Calculated properties

With r²SCAN+rVV10, we obtain for monoclinic GaP<sub>3</sub>N<sub>6</sub> (P2<sub>1</sub>/c) a ρ of 3.86 g/cm3, an energy relative to the most stable decomposition products of 62 meV/atom and an E<sub>coh</sub> per atom of 4.70 eV/atom.
With r2SCAN, we obtain for tetragonal La<sub>2</sub>AuGe<sub>2</sub> (I4<sub>1</sub>/amd) a ρ of 8.06 g/cm3, an E<sub>coh</sub> per atom of 4.71 eV/atom and a N(E<sub>F</sub>) of 0.491 per eV per atom.
With r2SCAN, we obtain for BaZrNbSe5 (P-1) a ρ of 5.35 g/cm3, an energy relative to the most stable decomposition products of 62 meV/atom, an E<sub>coh</sub> per atom of 4.88 eV/atom and a N(E<sub>F</sub>) of 0.15 per eV per atom.
With r²SCAN+rVV10, we obtain for orthorhombic Mn<sub>2</sub>SiTe<sub>4</sub> (Pccm) a ρ of 4.92 g/cm3, an energy relative to the most stable decomposition products of 36 meV/atom and an E<sub>coh</sub> per atom of 3.44 eV/atom.
Calculations on monoclinic CaYNiF<sub>7</sub> (P2<sub>1</sub>) with r²SCAN+U yield a ρ of 4.28 g/cm3.
Calculations on trigonal Ge<sub>5</sub>OSe<sub>4</sub> (P-3) with r²SCAN+rVV10 yield a ρ of 5.16 g/cm3, an energy relative to the most stable decomposition products of 98 meV/atom, an E<sub>coh</sub> per atom of 3.78 eV/atom and a N(E<sub>F</sub>) of 0.12 per eV per atom.
Calculations on tetragonal lanthanum monofluoride (P4<sub>2</sub>/m) with r2SCAN yield a ρ of 5.89 g/cm3, an energy relative to the most stable decomposition products of 301 meV/atom, an E<sub>coh</sub> per atom of 5.11 eV/atom and a N(E<sub>F</sub>) of 0.38 per eV per atom.
With r2SCAN, we obtain for tetragonal BaSrHfFePN2H (#129) a ρ of 6.20 g/cm3, an energy relative to the most stable decomposition products of 178 meV/atom, an E<sub>coh</sub> per atom of 4.78 eV/atom and a N(E<sub>F</sub>) of 0.07 per eV per atom.